Computed values

## orthorhombic Hf0.5Zr0.5O2(100) slab supported on non-crystalline SiO2, Zr atom (bonded to 7 O at 1.99 to 2.62 Å; 3.3 Å from the defect's centre; 1.5 Å into the orthorhombic Hf0.5Zr0.5O2 from the interface) at an O vacancy with added N (charge +5; 1.0 Å into the amorphous SiO2 from the interface) in a stack
r²SCAN ΔSCF on HSE06 geometries results
remark: atoms' shifts narrowly missed their lab check; one small model of the interface; the alloy is an ordered stand-in; includes a wider rearrangement of the stack; atoms move off their sites; the passivant doesn't stay bonded at the defect; a final state kept from drawing electrons into an empty level
Zr 3d core-level binding-energy shift relative to the mean line inside the defect-free orthorhombic Hf0.5Zr0.5O2: 1.42 eV

## α-Al2O3 (space group R-3c), Mg on Al's site next to Zr on Al's site, charge 0, atom: Zr with 6 O at 1.95 to 2.18 Å, part of the defect
r²SCAN ΔSCF results
remark: such values missed their lab check, which had only other elements
Zr 3d core-level binding energy shift relative to substitutional Zr on the Al site in charge state +1: -0.53 eV
Zr 3d initial-state CLS vs. Zr_Al (q = +1): -0.54 eV
final-state component of the Zr 3d CLS (vs. Zr_Al with q = +1): 0.01 eV

## A-La2O3, zirconium replacing lanthanum adjacent to nitrogen replacing oxygen (Zr_{La}–N_{O}), charge 0, on the O site with 4 La at 2.37 to 2.45 Å, atom: Zr with 1 N at 1.97 Å and 3 O at 2.05 Å, part of the defect
r²SCAN ΔSCF results
remark: such values missed their lab check, which had only other elements
Zr 3d core-level binding energy shift relative to substitutional Zr on the La site in charge state +1: -0.89 eV
Zr 3d initial-state CLS vs. Zr_La (q = +1): -0.81 eV
final-state component of the Zr 3d CLS (vs. Zr_La with q = +1): -0.08 eV

## a-ZrO2 on a-Al2O3, Zr atom (bonded to 5 O at 2.01 to 2.12 Å; 3.6 Å from the defect's centre; 0.8 Å into the amorphous ZrO2 from the interface) at an O vacancy (charge +2; 4.1 Å into the amorphous ZrO2 from the interface) in a stack
HSE06 ΔSCF results
remark: atoms' shifts narrowly missed their lab check; one small model of the interface; includes a wider rearrangement of the stack
Zr 3d binding energy shift with respect to the same atom without the defect: 0.68 eV